## As3Sc4Se (Cmmm)
PBEsol results
bulk modulus B: 93 GPa

## N2TiZn (P3m1)
PET-OMAD-S (machine-learned potential) results
minimum optical phonon frequency ω_min at the Γ point (imaginary modes negative): 53.01 cm^-1

## La2N2Ni (I4/mmm)
r2SCAN+rVV10 results
near-Fermi-level density of states (DOS, window half-width ≈ 0.2 eV): 0.227 states/eV per atom

## AlAuBa2 (P3m1)
PBEsol results
stiffness matrix element C13: 6.97 GPa
stiffness matrix element C33: 26.60 GPa
stiffness matrix element C44: 3.66 GPa
direction-averaged Drude plasma frequency: 2.582 eV
basal-plane Drude plasma energy ħω_p: 2.827 eV
intraband plasma energy for polarisation parallel to the c axis: 2.001 eV

## CdNa2Se2SiTe2 (C2)
SCAN+rVV10 results
remark: doubtful: it includes the strain energy of another functional's geometry
formation energy from the elements: -0.68 eV/atom

## AuCaP2Pd (I-4m2)
PBEsol results
near-Fermi-level density of states (DOS, window half-width ≈ 0.2 eV): 0.246 states/eV per atom
G_VRH: 35.65 GPa
VRH Young's modulus: 96.50 GPa
stiffness matrix element C11: 163.1 GPa
stiffness matrix element C12: 61.58 GPa
stiffness matrix element C13: 95.01 GPa

## ordered Mg0.25Cd0.25Zn0.5Te (Amm2)
WC results
remark: doubtful: it includes the strain energy of another functional's geometry
formation energy from the elements: -0.50 eV/atom

## ordered Mg0.5Hg0.5Te0.75Se0.25 (Fmm2)
HSE06 results
cell volume per atom: 32.7 Å3/atom

## AsS4Sc4 (I4/m)
PBEsol results
bulk resistivity at room temperature: 31.0 micro-ohm cm

## BaCaIn2Al2Te8 (P422), -2% biaxial strain in the (001) plane
OFR2 results
cell volume per atom: 33.2 Å3/atom

## KNa2P (Fm-3m)
PET-OMat-S (machine-learned potential) results
bulk modulus B: 22 GPa

## TiMnIrNi (Pmmm)
optB86b-vdW results
remark: not the ground state; doubtful: it includes the strain energy of another functional's geometry
formation energy from the elements: -0.45 eV/atom

## HfW2N (Cmmm)
BLYP results
formation energy from the elements: -0.31 eV/atom

## GeMoSi (P3212)
PET-OMat-S (machine-learned potential) results
G_VRH: 110.2 GPa
VRH Young's modulus: 273.1 GPa
stiffness matrix element C11: 309.8 GPa
stiffness matrix element C12: 65.10 GPa
stiffness matrix element C13: 128.2 GPa
stiffness matrix element C33: 322.0 GPa

## ordered Mg0.2Zn0.8S0.8Se0.2 (R3m)
SCAN results
theoretical band gap: 2.31 eV

## GePb5Sn2 (Cmm2), under biaxial strain of +2% in the (001) plane
PBEsol results
near-Fermi-level density of states (DOS, window half-width ≈ 0.2 eV): 0.234 states/eV per atom
strain energy: 3.073 meV/atom
average in-plane stress (σ_xx + σ_yy)/2 (tensile > 0): 0.665 GPa

## Au2CuSb2Sn (R3m)
PET-MAD-S 1.6 (machine-learned potential) results
cell volume per atom: 23.6 Å3/atom

## CdCl6Cs2Sr (Fm-3m), under biaxial strain of +1.6% in the (110) plane, other dimensions fixed
r2SCAN results
average nearest-neighbor distance: 2.909 Å
shortest Cs–neighbor distance in the first coordination shell: 3.858 Å
maximum distance from Cs to its first-shell neighbors: 3.926 Å

## MgSe4Tl2 (R-3m)
r2SCAN+D3(BJ) results
remark: without LO-TO splitting
highest phonon wavenumber at q = 0 (without LO–TO splitting): 253 cm^-1

## ordered Ga0.4Al0.6As0.8P0.2 (R3m)
PBEsol results
theoretical direct band gap: 1.148 eV

## Cd2Pt (Cmcm)
PBEsol results
cell volume per atom: 17.6 Å3/atom

## LiBa2SbO (P4/mmm)
PBEsol results
bulk modulus B: 45 GPa

## Al3Co4Fe (P4/mmm)
MACE-MPA-0 (machine-learned potential) results
G_VRH: 113.7 GPa
VRH Young's modulus: 283.9 GPa
stiffness matrix element C11: 305.3 GPa
stiffness matrix element C12: 134.9 GPa
stiffness matrix element C13: 133.8 GPa
stiffness matrix element C33: 280.4 GPa

## Li4In3Ga (P4/mmm)
PET-OMat-S (machine-learned potential) results
remark: doubtful: it relaxed to a cell whose proportions differ from the given one's by over 8%
formation energy from the elements: -0.30 eV/atom

## Br6CsW (R-3m), under biaxial strain of +3% in the (0001) plane
LDA results
cell volume per atom: 30.2 Å3/atom

## Zr4InN2S (P-6m2), on the lattice of Zr4InC2S
PBEsol results
near-Fermi-level density of states (DOS, window half-width ≈ 0.2 eV): 0.409 states/eV per atom

## Mo2W7 (P-3m1)
PBEsol results
near-Fermi-level density of states (DOS, window half-width ≈ 0.2 eV): 0.497 states/eV per atom
G_VRH: 155.4 GPa
VRH Young's modulus: 400.3 GPa
stiffness matrix element C11: 516.8 GPa
stiffness matrix element C12: 208.0 GPa
stiffness matrix element C13: 214.1 GPa

## CdIr3Mg2Ru3Ti3 (Imm2)
SCAN+rVV10 results
formation energy from the elements: -0.59 eV/atom

## ordered Mg0.5Cd0.5Se (P-4m2), under biaxial strain of -3.6% in the (001) plane, other dimensions fixed
PBEsol results
strain energy: 25.75 meV/atom
average in-plane stress (σ_xx + σ_yy)/2 (tensile > 0): -4.479 GPa

## GaNbOsSr (F-43m)
HSE06 results
cell volume per atom: 18.1 Å3/atom

## As4Be5Ca (P-3m1)
HSEsol results
theoretical direct band gap: 2.001 eV

## IrMnNiSn (Pmmm)
PBEsol+DMFT results
largest lasting magnetic moment of any d shell in the paramagnetic regime: 3.538 Bohr magnetons
instantaneous d-shell moment (maximum over sites): 3.688 Bohr magnetons